Formula; Space group; Case; Method; Remark; Result; measured
WMoSeTe₃; Cm; neutral tellurium monovacancy (site 6 of 6), 24-atom supercell, referenced to the pure elements; rev-vdW-DF2; -; formation energy 2.81 eV; -
W₇Mo; C2/m; -; PBEsol; -; D(E) averaged from about 0.4 eV below to about 0.4 eV above EF 0.504 states/eV per atom; -
Na₂Au; I4/mcm; -; LDA; -; "lattice parameter a 7.111 Å; unit cell dimension c 5.484 Å; theoretical density 5.819 g/cm3; mean nearest-neighbour (NN) spacing 2.893 Å; smallest interatomic separation 2.742 Å"; a = 7.415, c = 5.522 Å (C16)
cubic boron arsenide; F4̄3m; neutral boron-on-arsenic antisite, 54-atom supercell, B-rich conditions; optB88-vdW; doubtful: it includes the strain energy of another functional's geometry; formation energy 1.83 eV; -